Formula, Symmetry, System, Functional, Remark, Result
TiN(001)/a-HfO2/TiN(001) (+5.2 O/nm²), -, Ti atom (bonded to 5 N at 2.00 to 2.13 Å and 1 F at 2.17 Å; bonded to the added F; 4.1 Å into the electrode from the electrode's outer plane) at interstitial F (2.3 Å into the electrode from the electrode's outer plane) in a stack, r2SCAN ΔSCF, "atoms' shifts narrowly missed their lab check; one small model of the interface; the stack has a lower, rebuilt form; includes a wider rearrangement of the stack; atoms move off their sites; a lower structure may be missing", Ti 2p CLS vs. the same atom with the defect absent -0.09 eV
anatase O2Ti, -, "Al atom occupying a Ti lattice site, charge -1, atom: Ti with 6 O at 1.87 to 2.00 Å, 3.7 Å from the defect", HSE06 ΔSCF on r2SCAN geometries, "such values missed their lab check, which had only other elements", Ti 2p core-electron binding energy shift (ΔCEBE) relative to the pristine lattice -0.15 eV
TiN(001)/a-Al2O3/TiN(001) (+5.2 O/nm²), -, Ti atom (bonded to 6 O at 1.89 to 2.21 Å and 1 N at 2.16 Å; bonded to the added O; 2.0 Å into the amorphous Al2O3 from the electrode's outer plane) at interstitial O (2.1 Å into the amorphous Al2O3 from the electrode's outer plane) in a stack, r2SCAN ΔSCF, "atoms' shifts narrowly missed their lab check; one small model of the interface; the stack has a lower, rebuilt form; includes a wider rearrangement of the stack; atoms move off their sites; a final state screened by an electron from the metal, up to 1 eV under the poorly screened one", Ti 2p CLS vs. the same atom with the defect absent 0.58 eV
monoclinic HfO2, P21/c, "defect pair of a Ti atom occupying a Hf lattice site and the O self-interstitial, charge -2, on the O site with 3 Hf at 2.04 to 2.14 Å, atom: Ti with 7 O at 1.88 to 2.41 Å, part of the defect", PBEsol ΔSCF on r2SCAN geometries, "such values missed their lab check, which had only other elements; less sure, as charge may have moved towards the hole", Ti 2p XPS chemical shift vs. Ti on the Hf site (q = 0) -0.47 eV